{"compound": "CoSb₂O₃Br₂", "system": "two-dimensional (2D) nanosheet", "method": "HISS", "remark": "not the ground state", "computed widest gap near the Fermi level [eV]": 4.135, "computed gap between filled and empty levels [eV]": 4.135, "largest spin moment on one atom [μB]": 2.651}
{"compound": "monoclinic Sr₂In₂Al", "space_group": "C2/m", "system": "(0 0 1) slab, 10.5 Å slab", "method": "hybrid DFT (HSE06)", "computed band gap [eV]": 0.0}
{"compound": "MoRu6", "system": "(001) film, about 12 Å thick ({210} on the underlying cubic axes)", "method": "DFT-PBEsol", "lattice constant a [Å]": 3.787, "lattice constant b [Å]": 8.499, "mean distance to the nearest neighbour [Å]": 2.574, "height between the outermost atoms [Å]": 10.69}
{"compound": "trigonal ordered Hf₁.₅Zr₀.₅N", "space_group": "P3̄m1", "system": "Mo atom occupying a Zr lattice site (MoZr), substitution level 1/6", "method": "DFT-PBEsol", "substitution energy [eV]": 1.4}
{"compound": "tetragonal ordered Cd₀.₆Zn₀.₄Te", "space_group": "I4̄m2", "system": "(1 0 0) slab, 4.5 Å slab", "method": "HISS", "ionization energy [eV]": 6.1}
{"compound": "trigonal VCo₂NiSi₅", "space_group": "P3m1", "system": "(112̄0) slab, 5.6 Å slab", "method": "vdW-DF-C09", "remark": "doubtful: the cells may differ in a second way, such as a distortion that only some of them made, so their differences needn't come from the stated change", "density of states within about 0.2 eV of the Fermi level [states/eV per atom]": 0.665}
{"compound": "tetragonal Ga₃Al₂As₂Sb₃", "space_group": "I4̄m2", "system": "(1 0 0) slab, 8.4 Å slab", "method": "DFT (r2SCAN)", "remark": "doubtful: the cells may differ in a second way, such as a distortion that only some of them made, so their differences needn't come from the stated change", "ionization energy [eV]": 4.9}
{"compound": "YNi₂Zn₄", "system": "(100)-cut slab, film thickness ~10 Å, plane indexed on the ordered lattice, Hg replacing the outermost Zn atoms", "method": "mBEEF", "work function [eV]": 4.5}
{"compound": "trigonal Al₂NP", "space_group": "P3m1", "system": "neutral N-site vacancy (VN) (site 2 of 2), simulation box of 32 atoms", "method": "DFT (r2SCAN)", "remark": "doubtful", "net spin moment of the cell [μB]": 1}
{"compound": "trigonal Rh₂Cu", "space_group": "P3̄m1", "system": "Zn atom occupying a Cu lattice site (ZnCu), substitution level 1/9", "method": "PET-OMat-S (machine-learned potential)", "substitution energy [eV]": -0.7}
{"compound": "cubic ZrPdNiSn", "space_group": "F4̄3m", "method": "SevenNet-0 (machine-learned potential)", "lowest optical phonon at the zone centre (negative if imaginary) [cm⁻¹]": 48.20}
{"compound": "orthorhombic Cd₂Zn₂SSe₃", "space_group": "Amm2", "method": "DD-r²SCANH", "computed widest gap near the Fermi level [eV]": 2.257, "computed gap between filled and empty levels [eV]": 2.257}
{"compound": "SnSi6C2Ge5", "space_group": "P1", "system": "Sb substituting for Ge (site 1 of 5), 1 in 10", "method": "hybrid DFT (HSE06)", "density of states within about 0.4 eV of the Fermi level [states/eV per atom]": 0.104}
{"compound": "SrCaGe", "space_group": "P-62m", "system": "(10-10) surface, 6.9 Å film", "method": "r²SCAN+D3(BJ)", "remark": "doubtful", "work function [eV]": 2.5}
{"compound": "monoclinic Ir₂Ga", "space_group": "P2/m", "system": "Rh atom occupying an Ir lattice site (RhIr) (next to 6 Ga and 7 Ir), substitution level 1/16", "method": "DFT (r2SCAN)", "density of states within about 0.4 eV of the Fermi level [states/eV per atom]": 0.524}
{"compound": "monoclinic Ba₈AuN₂", "space_group": "C2/m", "method": "r²SCAN+SOC", "density of states within about 0.4 eV of the Fermi level [states/eV per atom]": 0.847}
{"compound": "Cs₃Bi₂Br₉ perovskite", "system": "I atom occupying a Br lattice site (IBr) (next to 1 Bi), substitution level 1/18", "method": "r²SCAN+D3(BJ)", "remark": "doubtful: it includes the strain energy of another functional's geometry", "substitution energy [eV]": 0.4}
{"compound": "W7MoN8", "space_group": "P2", "system": "neutral N vacancy (site 3 of 3), 32-atom cell", "method": "DFT (r2SCAN)", "density of states within about 0.4 eV of the Fermi level [states/eV per atom]": 0.446}
{"compound": "triclinic Si₂Te₂I", "space_group": "P1̄", "method": "r²SCAN+D3(BJ)", "volume [Å³/atom]": 36}
{"compound": "monoclinic Ti₄CO₅", "space_group": "C2/m", "system": "(1 0 0) slab, 18.3 Å slab", "method": "MACE-MPA-0 (machine-learned potential)", "surface energy [J/m2]": 0.8}
{"compound": "tetragonal Fe₂CoPt", "space_group": "I4̄m2", "system": "neutral Fe-site vacancy (VFe) (site 2 of 2), supercell size: 36 atoms, reference: pure elements", "method": "DFT (r2SCAN)", "defect formation energy [eV]": 1.3}
{"compound": "orthorhombic Hf₃Co₂Ni₂Si₅", "space_group": "Pmm2", "system": "neutral H interstitial (Hᵢ), supercell size: 24 atoms, reference: pure elements", "method": "DFT-PBEsol", "defect formation energy [eV]": 0.0}
{"compound": "hexagonal ordered Cu₃In₀.₅Ga₀.₅", "space_group": "P6̄m2", "system": "neutral In antisite on the Cu site (InCu) (site 2 of 2), simulation box of 24 atoms", "method": "DFT-PBEsol", "density of states within about 0.4 eV of the Fermi level [states/eV per atom]": 0.299}
{"compound": "tetragonal ErRu₂Si₂", "space_group": "I4/mmm", "system": "(1 0 0) slab, 6.2 Å slab", "method": "DFT-PBEsol", "spin polarisation near the Fermi level [%]": -64.02, "largest spin moment on one atom [μB]": 2.585}